SnSi3 (Cmcm), biaxially strained by -2.25% in the (100) plane by PBEsol => longest center-to-vertex distance in the Si coordination polyhedron 2.519 Å, lattice strain Δd/d0 of the (100) planes 1.937 %